We ran EAM (force field) on L10 AuCu (uniaxial strain ∥ [001]: -2.4%, transverse dimensions constant) and found that its lowest optical phonon at the zone centre (negative if imaginary) is 149.7 cm⁻¹.
We ran DFT (PBEsol) on Al3In2As5 [Imm2] and found that its lowest optical phonon at the zone centre (negative if imaginary) is 48.45 cm⁻¹.
We ran r2SCAN meta-GGA on ordered Cd₀.₂₅Zn₀.₇₅Se₀.₇₅Te₀.₂₅ [Pmm2, No. 25] and found that its lowest optical phonon at the zone centre (negative if imaginary) is 45.42 cm⁻¹.
When Ti₂N₂O [I4/mmm, No. 139] is calculated with DFT (PBEsol), the lowest optical phonon at the zone centre (negative if imaginary) is 201.7 cm⁻¹.